Computed values

Within r2SCAN ΔSCF on r2SCAN+rVV10 geometries, a surface Cu atom (bonded to 8 Cu, and to C of the adsorbate; 0.1 Å above the adsorbate-free surface's top heavy atom; one of 2 alike) beside intact adsorbed aniline on uncovered (100) face of copper (coverage 0.99 per nm²) (remark: its lab check passed, but had no case like this) is found to have a Cu 2p3/2 binding energy (referenced to the Fermi level, calibrated to one measured line) of 932.65 eV, an EB(Cu 2p3/2) − EB(substrate Cu 2p3/2) of -0.15 eV, a Cu 2p3/2 core-level shift excluding final-state screening, relative to the same line of the substrate of -0.36 eV and a relaxation contribution to the Cu 2p3/2 chemical shift with respect to the substrate peak of 0.21 eV.